DFT results

NC–Si–CH2–Si–F dimers | DFT-PBE | E_strain + E_steric: 0.54 eV per dimer
F–Si(O)–Si–H dimers at −1% strain | DFT-PBE | E_strain + E_steric: 0.96 eV per dimer | ionization energy: 5.68 eV
H3CO–Si–CH2–Si(O)–NH2 dimers at +0.2% strain | DFT-PBE | E_strain + E_steric: 1.18 eV per dimer
surface of NC–Si–O–Si–CH3 dimers strained by +0.5% | DFT-PBE | E_strain + E_steric: 0.49 eV per dimer | ionization energy: 6.24 eV
F–Si–Si(O)–H surface dimer (ε = +1%) | DFT-PBE | E_strain + E_steric: 1.16 eV per dimer | ionization energy: 5.61 eV
CH2-bridged silicon dimer with H3C (left) and H (right) terminations at +0.5% strain | DFT-PBE | E_strain + E_steric: 0.46 eV per dimer | ionization energy: 3.80 eV
H3CO–Si–Si(NH)–OCH3 dimer structure (applied strain: +1.5%) | DFT-PBE | E_strain + E_steric: 1.08 eV per dimer | ionization energy: 3.35 eV
H3CO-Si-NH-Si(O)-Cl dimer configuration | DFT-PBE | E_strain + E_steric: 0.82 eV per dimer
Si(NH)–O–Si dimer terminated by HO (left) and SH (right) under +1.5% strain | DFT-PBE | E_strain + E_steric: 0.50 eV per dimer
Si(O)(O)–O–Si dimer terminated by HO (left) and NH2 (right) under +1% strain | DFT-PBE | E_strain + E_steric: -0.09 eV per dimer
H2P-Si(O)-Si-F dimer structure (ε = −0.3%) | DFT-PBE | E_strain + E_steric: 1.16 eV per dimer | ionization energy: 5.17 eV
F–Si(O)(O)–O–Si–SH dimer under +0.5% strain | DFT-PBE | E_strain + E_steric: 0.39 eV per dimer
−2%-strained surface with H3C–Si(O)(O)–Si–OH dimers | DFT-PBE | E_strain + E_steric: 0.98 eV per dimer | ionization energy: 3.84 eV
+0.5%-strained surface terminated by HO–Si–CH2–Si(O)(O)–OH dimers | DFT-PBE | E_strain + E_steric: 0.30 eV per dimer | ionization energy: 4.33 eV
H3C-Si(NH)-Si-H dimer structure (ε = +2%) | DFT-PBE | E_strain + E_steric: 1.14 eV per dimer | ionization energy: 3.74 eV
Cl–Si–O–Si(CH2)(O)–F dimers at +2% strain | DFT-PBE | E_strain + E_steric: 1.27 eV per dimer | ionization energy: 5.56 eV
H-Si-NH-Si(CH2)(O)-F surface dimer at −1% strain | DFT-PBE | E_strain + E_steric: 1.42 eV per dimer | ionization energy: 4.37 eV
Si–O–Si(NH) dimer terminated by NC (left) and Cl (right) and strained by +1.5% | DFT-PBE | E_strain + E_steric: 0.98 eV per dimer
CH2-bridged dimer HO–Si(NH)(O)–CH2–Si–PH2 subjected to +2% strain | DFT-PBE | E_strain + E_steric: 1.39 eV per dimer | ionization energy: 4.23 eV
Cl–Si(O)–Si–Br dimer | DFT-PBE | E_strain + E_steric: 1.03 eV per dimer | ionization energy: 5.60 eV
H3CO–Si–O–Si–NH2 dimers | DFT-PBE | E_strain + E_steric: -0.19 eV per dimer
Cl–Si(O)(O)–O–Si(NH)–H dimers at +1% strain | DFT-PBE | E_strain + E_steric: 1.43 eV per dimer | ionization energy: 5.02 eV
H2N–Si–CH2–Si–Cl dimers | DFT-PBE | E_strain + E_steric: 0.71 eV per dimer | ionization energy: 4.63 eV
HO–Si–S–Si(NH)–OH dimers at +0.5% strain | DFT-PBE | E_strain + E_steric: 0.84 eV per dimer | ionization energy: 4.63 eV